First-principles data

According to PET-MAD-S 1.6 (machine-learned potential), zinc tin phosphide (P-4m2) (-0.8% equibiaxial strain in (001)) has an energy relative to the unstrained cell of 0.920 meV/atom and a mean in-plane stress, positive in tension of -0.819 GPa.
According to vdW-DF3-opt2, TiNbGaAl (Pmmm) (remark: without LO-TO splitting) has a highest zone-center phonon of 325 cm⁻¹.